Calculated properties

compound	case	method	remark	result
the reaction AlH(acac)* → Al(acac)* + H* on Al/Ru-terminated RuAl(110)	acac: acetylacetonate	harmonic transition-state theory on RPBE//rev-vdW-DF2	-	decadic logarithm of the forward rate coefficient in s⁻¹ at 200 °C 11.4; decadic logarithm of the forward rate coefficient in s⁻¹ at 300 °C 11.8; decadic logarithm of the forward rate coefficient in s⁻¹ at 400 °C 12.1
gaseous InH(NH2)2	name: diamidohydridoindium	binary-encounter-Bethe (BEB) theory on G0W0 levels//ωB97X-D3(BJ)	not checked against measurements	peak position of the electron-impact ionization cross section 77 eV